r²SCAN gives tetragonal barium tungstate a κ<sub>L</sub> along the highest-κ direction at room temperature (r2SCAN, BTE) of 2.64 W m⁻¹ K⁻¹. ensemble Monte Carlo (on r2SCAN's valleys corrected by HSE06) predicts that InScS<sub>3</sub> (space group Cmc2<sub>1</sub>, no. 36) has a Monte Carlo electron mobility along the field of 10 cm2/V·s, an average electron energy at 100 kV/cm of 0.048 eV, an electron ⟨v⟩ over the first 50 nm travelled at F = 100 kV/cm of 0.09 10⁷ cm/s and an electron drift velocity under an applied field of 100 kV/cm of 0.09 10⁷ cm/s. r²SCAN predicts that Ag<sub>3</sub>AsSe<sub>4</sub> (space group Pmn2<sub>1</sub>, no. 31) has a r2SCAN electron-phonon coupling constant λ at a doping of 0.1 holes per atom of 0.60, a r2SCAN logarithmically averaged phonon energy ħω_log at a doping of 0.1 holes per atom of 7.0 meV, an anisotropic T<sub>c</sub> at a doping of 0.1 holes per atom (r2SCAN) of 1.8 K and a r2SCAN-calculated critical temperature for superconductivity at a hole doping level of 0.1 per atom of 1.6 K. Ziman's formula (on r2SCAN's electron-phonon coupling, with PBEsol's spin-orbit correction) predicts that In3Te2 (space group R-3m) has a relative increase in electron-phonon resistivity with temperature at room temperature in r²SCAN (spin-orbit correction included, if any) of 0.341 % per K.